- α-cristobalite SiO2(101) with a single-silanol density of 4.9 nm⁻², band of the O-H stretch of hydrogen-bonded OH bonded to Si (the lower in wavenumber of 2 such; one mode per cell) at the reacting site before the step In-O-H* + HfCl4 → In-O-HfCl3* + HCl (earlier: InMe3 binds at O-H and loses Me as CH4, then H2O replaces the grafted group's Me with OH, releasing CH4 (twice)), cell area 1.6 nm²: rev-vdW-DF2 mean length of the stretching bonds 0.996 Å